First-principles data

* Cr2GaSe4 (Fd-3m, No. 227): MS-PBEl density of states within about 0.4 eV of the Fermi level 0.321 states/eV per atom, spin polarisation near the Fermi level 26.11 %, largest spin moment on one atom 3.153 μB
* Cu3AlTe4 (P-43m, No. 215): rVV10 density of states within about 0.4 eV of the Fermi level 0.504 states/eV per atom
* TiW6 (R-3m), Sc substituting for Ti, 1 in 4: DFT-PBEsol density of states within about 0.4 eV of the Fermi level 0.499 states/eV per atom
* BaIrRhO6 (P312, No. 149): DFT (r2SCAN) (remark: doubtful: the average over energy may be far from the value at the Fermi level itself, and can even change the other way) density of states within about 0.4 eV of the Fermi level 0.553 states/eV per atom
* CaPdGa11 (P-1, No. 2), neutral V_Ga defect (7-fold site), supercell size: 26 atoms: r2SCAN+SOC density of states within about 0.4 eV of the Fermi level 0.340 states/eV per atom
* CaYO4 (Cm, No. 8): DFT-PBEsol density of states within about 0.4 eV of the Fermi level 0.798 states/eV per atom
* NbSnS3Se (Pm, No. 6): HSE06+D3(BJ) density of states within about 0.4 eV of the Fermi level 0.305 states/eV per atom
* CoNi3Ge2Si2 (Amm2), neutral Si vacancy (10-fold site), 32-atom cell: r2SCAN+SOC density of states within about 0.4 eV of the Fermi level 0.438 states/eV per atom
* V4InAlC2 (P-6m2, No. 187), neutral v_C defect, supercell size: 32 atoms: hybrid DFT (HSE06) density of states within about 0.4 eV of the Fermi level 0.451 states/eV per atom
* α-Ti (P63/mmc): optB88-vdW density of states within about 0.4 eV of the Fermi level 1.363 states/eV per atom
* MgSc3Au2 (Pmc21, No. 26), Pb_Mg defect, 1/4 substitution: hybrid DFT (HSE06) density of states within about 0.4 eV of the Fermi level 0.428 states/eV per atom
* TiNbCo4Al2 (P-4m2, No. 115): r2SCAN+rVV10 density of states within about 0.4 eV of the Fermi level 0.766 states/eV per atom